{"formula": "full-Heusler MnFe2Si", "xc": "mBEEF", "density of states within about 0.4 eV of the Fermi energy [states/eV per atom]": 0.718, "spin polarisation in the vicinity of the Fermi level [%]": 98.67, "largest atomic spin magnetic moment [Bohr magnetons]": 2.934}